Simulation summary

hybrid DFT (HSE06) run on zinc sulfide, interstitial H diffusion, zinc-blende, charge state +1 (remark: this method missed its lab check) finished: 3D migration barrier = 0.63 eV
DFT (r2SCAN) run on CdTe, Zr migration by the interstitial mechanism, zinc-blende, charge +4 (remark: this method missed its lab check) finished: 3D migration barrier = 1.53 eV
RPA+ on r²SCAN's orbitals run on germanium, interstitial Br diffusion, diamond-cubic, charge state +1 (remark: r2SCAN's gap at that k-point is only 0.47 eV in one structure, and the RPA is unsure at small gaps; not checked against measurements) finished: 3D migration barrier = 1.64 eV
r²SCAN on a learned potential's paths run on Sc5GeS4 [I4/m], S migration by the interstitial mechanism, path: the easiest finished: diffusion energy barrier = 0.50 eV
hybrid DFT (HSE06) run on Al2O3 [R-3c], Co migration by the interstitial mechanism, corundum, charge +1, unpaired electrons: 2 finished: energy barrier for migration within the (0 0 1) plane = 2.82 eV
hybrid DFT (HSE06) run on cubic boron nitride [F-43m, no. 216], interstitial Fe diffusion, zinc-blende, charge state 0, unpaired electrons: 2 finished: 3D migration barrier = 0.99 eV
r²SCAN+rVV10 on a learned potential's paths run on rhombohedral Bi8Se9 [R-3m, no. 166], Se vacancy migration, path: the easiest finished: diffusion energy barrier = 1.24 eV
hybrid DFT (HSE06) run on HfO2 [Pca21], W migration by the vacancy mechanism, polar orthorhombic, on Hf's site, paired with a vacancy of Hf, charge -2 finished: migration barrier along [1 0 0] = 2.96 eV, highest TS energy among impurity hops = 2.69 eV
hybrid DFT (HSE06) run on gallium oxide, interstitial Ar diffusion, β-phase, charge state 0 (remark: this method missed its lab check) finished: migration barrier along [0 1 0] = 0.31 eV
hybrid DFT (HSE06) run on orthorhombic disilicon dinitride oxide [Cmc2_1, no. 36], interstitial Be diffusion, orthorhombic, charge state +2 finished: migration barrier along [0 0 1] = 1.13 eV
hybrid DFT (HSE06) run on cubic magnesium oxide [Fm-3m, no. 225], vacancy-mediated Sc diffusion on the Mg sublattice, rock-salt, charge state -1 finished: 3D migration barrier = 2.93 eV, highest TS energy among impurity hops = 2.93 eV
r²SCAN on a learned potential's paths run on AgZn2GaSe4 [I-42m], Ag migration by the interstitial mechanism, charge: 1, path: the easiest finished: diffusion energy barrier = 0.20 eV
DFT (r2SCAN) run on trigonal lanthanum oxide [P-3m1, no. 164], interstitial vanadium diffusion, hexagonal, charge state +2, unpaired electrons: 3 (remark: The lowest form's or the saddle's largest moves, in the smaller cell and then in HSE06, add up to over 0.8 Å, so HSE06's value is less sure) finished: energy barrier for migration within the (0 0 1) plane = 1.83 eV, upper bound to the energy barrier for migration in three dimensions = 2.90 eV
DFT (r2SCAN) run on hexagonal titanium [P6_3/mmc, no. 194], interstitial H diffusion, hcp finished: 3D migration barrier = 0.55 eV
DFT (r2SCAN) run on cubic zinc selenide [F-43m, no. 216], interstitial Cl diffusion, zinc-blende, charge state -1 finished: 3D migration barrier = 0.90 eV
r²SCAN on a learned potential's paths run on cubic AlC4Ti3 [Pm-3m, no. 221], C vacancy migration, path: the easiest finished: diffusion energy barrier = 1.60 eV
DFT (r2SCAN) run on SiC, Mg migration by the interstitial mechanism, 4H, charge +2 (remark: this method missed its lab check) finished: (0 0 1) in-plane migration barrier = 2.50 eV
RPA+ on r²SCAN's orbitals run on GaSb, N migration by the interstitial mechanism, zinc-blende, charge -1 (remark: r2SCAN's barrier changed by -0.35 eV from the smaller supercell to the larger, so it may not be converged in the cell's size; The final single points moved r2SCAN's barrier by +0.31 eV, so it depends on the k-points, or on which electronic state a run finds; r2SCAN's gap at that k-point is only 0.47 eV in one structure, and the RPA is unsure at small gaps; r2SCAN's own value at that k-point differs by 0.34 eV from that with the cell's usual sampling, so the defect's levels disperse or its state differs) finished: 3D migration barrier = 1.18 eV
r²SCAN+rVV10 on a learned potential's paths run on HgCd3Te4 [P-43m], Cd migration by the vacancy mechanism, charge: 2, path: the easiest finished: diffusion energy barrier = 1.02 eV
DFT (r2SCAN) run on hexagonal tungsten disulfide [P6_3/mmc, no. 194], interstitial Mn diffusion, bulk 2H, charge state +2, unpaired electrons: 5 finished: energy barrier for migration within the (0 0 1) plane = 0.84 eV
RPA+ on HSE06's orbitals run on ordered In0.5Ga0.5As, interstitial Be diffusion, ordered zinc-blende, charge state +2 (remark: The program warned of gap_may_close) finished: (0 0 1) in-plane migration barrier = 0.96 eV
DFT (r2SCAN) run on ZrO2 [P42/nmc], Cu migration by the interstitial mechanism, tetragonal, charge +1 (remark: r2SCAN's barrier changed by -1.79 eV from the smaller supercell to the larger, so it may not be converged in the cell's size; With this defect the whole of the smaller supercell can distort from the tetragonal structure, and fall in r2SCAN by 0.7 eV; The lowest form's or the saddle's largest moves, in the smaller cell and then in HSE06, add up to over 0.8 Å, so HSE06's value is less sure) finished: 3D migration barrier = 1.71 eV
r²SCAN on a learned potential's paths run on monoclinic Ba5O6Sr [C2/m, no. 12], Ba vacancy migration, ion charge: 2, path: the easiest finished: diffusion energy barrier = 1.32 eV
DFT (r2SCAN) run on ordered Si0.5Ge0.5, interstitial vanadium diffusion, ordered zinc-blende, charge state +2, unpaired electrons: 3 finished: 3D migration barrier = 1.45 eV